r²SCAN run on Pu4LaCo3 [I4/mcm, no. 140] (remark: doubtful) finished: magnetic moment = 2.6 μB/atom
HSE06 run on Tl6WO12 [R-3, no. 148] finished: theoretical band gap = 1.4 eV
HSE06 run on BeCu2GeSe4 [I-4, no. 82] finished: formation energy = -0.5 eV/atom
EAM (force field) run on CoPd2Ni5 [Cmmm, no. 65] finished: shear modulus (Hill average) = 58.52 GPa, Young's modulus (Hill average) = 156.4 GPa, Poisson's ratio (Hill average) = 0.337, longitudinal speed of sound in a polycrystal = 4.942 km/s, transverse speed of sound in a polycrystal = 2.453 km/s, elastic Debye temperature = 357.3 K
r²SCAN run on CuCd2GaSe4 [Pmn21, no. 31] finished: median energy of the optical transitions = 4.874 eV
v2-sregTM run on TiBr2Cl [Amm2, no. 38], -1% equibiaxial strain in (100) finished: theoretical band gap = 0.4 eV
HSE06 run on AuCuIn2 [P-6m2] finished: formation energy = 0.0 eV/atom
HSE06 run on Li7In [P-1, no. 2] finished: lowest optical phonon at the zone centre (negative if imaginary) = 85.00 cm⁻¹